Simulation summary

crystal  space group  theory  incompressibility [GPa]
LiGaGe  P6$_{3}$mc  r²SCAN+rVV10  63
ZrNiSi  Pnma  r2SCAN  173
Ta$_{2}$Fe$_{3}$Ge  R$\bar{3}$m  r2SCAN  196
Sc$_{5}$Cu$_{2}$In$_{4}$  Pbam  r2SCAN  81
brannerite-type magnesium metavanadate  -  r2SCAN  59
NbPS  Immm  r2SCAN  150
CaMnC  P4/nmm  r2SCAN  71
Ti$_{4}$CN  Imma  r2SCAN  159